* TeI₂ (P4₂/mnm), at 1 GPa: PBE+D3(BJ) theoretical minimum direct band gap 0.679 eV
* Ge₂SeTe, 2D form, -2% uniaxial strain in its plane, at right angles to a shortest lattice vector: r2SCAN+rVV10 harmonic average of the effective mass of holes over crystal directions 0.125 m₀, energy relative to the unstrained structure 1.282 meV atom⁻¹, σ_2D (uniaxial, tensile positive) -0.848 N/m